Calculated properties

We ran TPSS on a substitutional Al impurity at the Ge site (Al<sub>Ge</sub>) (next to 1 Ge and 3 Si) in trigonal ordered Sn<sub>0.125</sub>Ge<sub>0.25</sub>Si<sub>0.625</sub> (P3m1) (1/8 substitution) (remark: doubtful: it includes the strain energy of another functional's geometry) and found that its energy of substitution is 0.06 eV.
We ran PET-OMat-S (machine-learned potential) on a substitutional Sr impurity at the K site (Sr<sub>K</sub>) in tetragonal KBi<sub>2</sub> (I4<sub>1</sub>/amd) (+3.6% biaxial strain in the (001) plane, 1/8 doping) and found that its energy of substitution is -0.46 eV.
When a substitutional Sc impurity at the Hf site (Sc<sub>Hf</sub>) in trigonal HfSe<sub>2</sub> (P-3m1) (-1.5% biaxial strain in the (0001) plane, 1/9 doping) is calculated with PBE+D3(BJ), the energy of substitution is -0.08 eV.
We ran PBE on Al substituting for Mg in MgHfSi2O7 (C2) (1 in 4) and found that its energy of substitution is 2.93 eV.